Simulation summary

When the BaSn2Zn(001) surface (Cmcm, orthorhombic) (7.1-Å-thick slab) is calculated with HSE12s (remark: doubtful), the DOS near E_F (about ±0.2 eV) is 0.471 states/eV per atom.
When MgLaRu (P31m) is calculated with BEEF-vdW, the DOS near E_F (about ±0.4 eV) is 0.597 states/eV per atom.
When the (11-20) surface of 6R-CaSi2 (R-3m) (7.7 Å film) is calculated with HSE06 (remark: doubtful: it includes the strain energy of another functional's geometry), the γ_surf is 1.0 J m-2.
When CS5Y5 (C2/m, monoclinic) is calculated with HSE12, the calculated bandgap is 0.0 eV.